Computed values

- H8 Mg3 Rb2 in R-3m, #166, reaction: emptying_H2: the RPA on a reaction (on r²SCAN's orbitals, with some energies from r²SCAN) (remark: from its rivals) RPA H2 removal energy averaged over the entire H2 content 1.08 eV per molecule